crystal; space group; case; theory; remark; result
intermetallic Ru₂AgCu₅; P3m1, no. 156; +3% axial strain in the [0001] direction; PBEsol; -; "reflectance at 589 nm 68.38 %; refractive index at 589 nm 2.465; extinction coefficient at 589 nm 4.379; refractive index at 193 nm 0.995; extinction coefficient at 193 nm 1.792"
Cu₂MnGeS₄; I-42m, no. 121; +2% (001) biaxial strain; PBEsol; -; "reflectance at 589 nm 33.80 %; refractive index at 589 nm 3.369; extinction coefficient at 589 nm 1.125; refractive index at 193 nm 1.944; extinction coefficient at 193 nm 1.569"
gold indium antimonide Au₃InSb₂; Cmcm, no. 63; +1% axial strain in the [100] direction; PBEsol; -; "reflectance at 589 nm 77.75 %; refractive index at 589 nm 1.774; extinction coefficient at 589 nm 4.919; refractive index at 193 nm 0.958; extinction coefficient at 193 nm 1.844"
intermetallic IrPb; Cmcm, no. 63; -; r²SCAN; -; "reflectance at 589 nm 55.82 %; refractive index at 589 nm 2.689; extinction coefficient at 589 nm 3.277; refractive index at 193 nm 1.226; extinction coefficient at 193 nm 2.202"
hafnium zirconium vanadium oxide Hf₂ZrVO₈; P-42m, no. 111; -; r²SCAN; doubtful: two programs disagree under PBEsol; "reflectance at 589 nm 18.02 %; refractive index at 589 nm 2.475; extinction coefficient at 193 nm 1.179"
ordered Ga₂BiAs₀.₇₅Sb₀.₂₅; P3m1, no. 156; -; PBEsol; -; "reflectance at 589 nm 47.59 %; refractive index at 589 nm 4.641; extinction coefficient at 589 nm 1.897; refractive index at 193 nm 0.861; extinction coefficient at 193 nm 2.263"
titanium niobium aluminum nitride Ti₃NbAl₂N₂; P3m1, no. 156; -; r²SCAN; -; "reflectance at 589 nm 44.75 %; refractive index at 589 nm 3.612; extinction coefficient at 589 nm 2.209; refractive index at 193 nm 1.715; extinction coefficient at 193 nm 2.593"
Ba2Ag4CuGe3; P-4m2; +0.5% biaxial strain in the (001) plane; r²SCAN; -; "reflectance at 589 nm 56.03 %; refractive index at 589 nm 2.114; extinction coefficient at 589 nm 3.087; refractive index at 193 nm 1.227; extinction coefficient at 193 nm 1.734"